DFT results

compound  symmetry  method  remark  magnetic moment [μB/atom]
CsMgBi  P4/nmm  r2SCAN+rVV10  -  0.00
RbTa7Mo2N10  P63/mmc  r2SCAN+rVV10  -  0.00
KLaGeO4  Pnma  r2SCAN+rVV10  -  0.00
MnFe6Co  R-3m  DFT-r2SCAN  -  2.68
manganese metatitanate-I  -  DFT-HSE06  -  0.00
Ti6Pd7Al16  I4mm  DFT-r2SCAN  the magnetic order is undecided  0.10
BaSrSF2  I4mm  DFT-r2SCAN  -  0.00
VRu3Ir2  P1  DFT-r2SCAN  -  0.00